Task: estimate the DFT (r2SCAN) result for zincblende ZnO.
Answer: electron effective mass m<sub>n</sub>* (density of states) 0.19 m0, effective density of states for electrons at T = 300 K 2e+18 cm⁻³, m<sub>h</sub>* 1.6 m0, valence band DOS mass 3.9 m0, 300 K effective density of valence-band states N<sub>V</sub> 2e+20 cm⁻³ and valence-band separation E<sub>v1</sub> − E<sub>v2</sub> 0.00 eV
Experiment gives ZnO (P63mc) a hole mass of 0.59 m_e (overall value).

Q: What does r²SCAN+rVV10 give for C<sub>9</sub>H<sub>14</sub>ClNO<sub>4</sub>S<sub>2</sub> (space group P-1, No. 2)?
A: The electron effective mass m<sub>n</sub>* (density of states) is 4.9 m0, the effective density of states for electrons at T = 300 K is 2.7e+20 cm⁻³, the energy separation to the next conduction band is 0.06 eV, the m<sub>h</sub>* is 9.6 m0, the valence band DOS mass is 6.0 m0 and the 300 K effective density of valence-band states N<sub>V</sub> is 3.7e+20 cm⁻³.

Task: estimate the r²SCAN+rVV10 result for C<sub>6</sub>H<sub>4</sub>N<sub>8</sub>O<sub>3</sub> (space group C2/c, No. 15).
Answer: electron effective mass m<sub>n</sub>* (density of states) 8.4 m0, effective density of states for electrons at T = 300 K 6.1e+20 cm⁻³, energy separation to the next conduction band 0.00 eV, m<sub>h</sub>* 5.7 m0, valence band DOS mass 4.9 m0 and 300 K effective density of valence-band states N<sub>V</sub> 2.7e+20 cm⁻³

Task: estimate the r²SCAN+rVV10 result for C<sub>12</sub>H<sub>16</sub>ClN (space group P2<sub>1</sub>, No. 4).
Answer: electron effective mass m<sub>n</sub>* (density of states) 13 m0, effective density of states for electrons at T = 300 K 1.2e+21 cm⁻³, energy separation to the next conduction band 0.00 eV, m<sub>h</sub>* 5.0 m0, valence band DOS mass 4.6 m0 and 300 K effective density of valence-band states N<sub>V</sub> 2.4e+20 cm⁻³

Task: estimate the r²SCAN+rVV10 result for C16H20N6O8Zn (space group P-1).
Answer: electron effective mass m<sub>n</sub>* (density of states) 3.3 m0, effective density of states for electrons at T = 300 K 1.5e+20 cm⁻³, energy separation to the next conduction band 0.33 eV, m<sub>h</sub>* 22 m0, valence band DOS mass 14 m0 and 300 K effective density of valence-band states N<sub>V</sub> 1.3e+21 cm⁻³

Task: estimate the DFT (r2SCAN) result for SrBi<sub>2</sub>F<sub>8</sub> (space group C2/m, No. 12).
Answer: electron effective mass m<sub>n</sub>* (density of states) 1.5 m0, effective density of states for electrons at T = 300 K 4.5e+19 cm⁻³, energy separation to the next conduction band 1.12 eV, m<sub>h</sub>* 2.0 m0, valence band DOS mass 3.2 m0 and 300 K effective density of valence-band states N<sub>V</sub> 1.4e+20 cm⁻³

Task: estimate the r²SCAN+rVV10 result for wurtzite CuI (space group P63mc).
Answer: electron effective mass m<sub>n</sub>* (density of states) 0.18 m0, effective density of states for electrons at T = 300 K 2e+18 cm⁻³, energy separation to the next conduction band 0.66 eV, m<sub>h</sub>* 1.1 m0, valence band DOS mass 1.7 m0 and 300 K effective density of valence-band states N<sub>V</sub> 5.6e+19 cm⁻³
Experiment gives CuI (F-43m) a hole mass of 1.4 m_e (from emission band temperature shift, exciton-electron collision emission).

Task: estimate the r²SCAN+rVV10 result for LiYPaS4 (space group Imma).
Answer: electron effective mass m<sub>n</sub>* (density of states) 0.92 m0, effective density of states for electrons at T = 300 K 2.2e+19 cm⁻³, E(next same-spin CB) − E(lowest CB) 0.00 eV, opposite-spin CB edge relative to the overall CB minimum 0.18 eV, m<sub>h</sub>* 12 m0 and valence band DOS mass 7.2 m0